Calculated properties

LAK on r²SCAN geometries predicts that the O atom (of those within 4 Å) whose 1s level changes most at interstitial H (charge -1) in amorphous phase of In-Ga-Zn-O with 4:1:1 cation stoichiometry (remark: such values missed their lab check; a learned potential made the glass; some sites aren't minima in HSE06; some sites include a lasting rearrangement of the glass; most sites probably have a lower form) has an average magnitude of C_Q = e²qQ/h for ¹⁷O over the 4 sites with a bonding environment of 2 In and 1 Zn of 3.37 MHz, a size of the quadrupole coupling C_Q of ¹⁷O, mean over the 3 sites where it's bonded to 3 In of 4.85 MHz, a size of the quadrupole coupling C_Q of ¹⁷O, mean over the 4 sites where it's bonded to 4 In of 2.25 MHz and an average magnitude of C_Q = e²qQ/h for ¹⁷O over the 3 sites with a bonding environment of 1 In and 2 Ga of 5.36 MHz.
HSE06 on r²SCAN geometries predicts that the O atom (of those within 4 Å) whose 1s level changes most at interstitial H (charge -1) in amorphous In-Ga-Zn oxide (In:Ga:Zn = 1:3:6) (remark: such values missed their lab check; a learned potential made the glass; some sites include a lasting rearrangement of the glass; most sites probably have a lower form) has an average magnitude of C_Q = e²qQ/h for ¹⁷O over the 7 sites with a bonding environment of 1 Ga and 3 Zn of 2.94 MHz, a mean abs(C_Q) of ¹⁷O over 3 sites coordinated by 1 In, 1 Ga and 1 Zn of 4.74 MHz and a size of the quadrupole coupling C_Q of ¹⁷O, mean over the 3 sites where it's bonded to 4 Zn of 1.92 MHz.
r²SCAN gives the O atom (of those within 4 Å) whose 1s level changes most at an O vacancy holding one H (charge -1; with two electrons trapped on metals) in amorphous phase of In-Ga-Zn-O with 3:1:2 cation stoichiometry (remark: such values missed their lab check; a learned potential made the glass; most sites may ionize in a larger cell; some sites aren't minima in HSE06; some sites include a lasting rearrangement of the glass; most sites are probably less stable than at charge +1) an average magnitude of C_Q = e²qQ/h for ¹⁷O over the 3 sites with a bonding environment of 2 In and 1 Zn of 4.87 MHz.